Computed values

ωB97M-V//ωB97X-D3(BJ) gives the gas-phase reaction H2O + Si(CH3)(OSiH3)3 → CH4 + Si(OH)(OSiH3)3 (second reactant: a molecular model of a methyl; surface modeled: a low-k organosilicate) (remark: not checked against measurements) a ΔH‡ (298 K, singlet path, vs. separated reactants) of 169.2 kJ/mol.

dielectric-dependent r2SCAN hybrid on r2SCAN geometries predicts that the undissociated screw dislocation in cubic BN (boron nitride) (space group F-43m) (Burgers vector b = 1/2⟨110⟩, ξ = ⟨110⟩, lowest-energy core configuration among those tried, dipole supercell, d_core–core = 13 Å) (remark: the same calculation in HSE06 missed its lab check) has an energy of the highest occupied state above the bulk valence band maximum, for a bulk band gap of 6.68 eV of 1.71 eV and a lowest empty electronic level referenced to the bulk E_v (E_g,bulk = 6.68 eV) of 5.37 eV.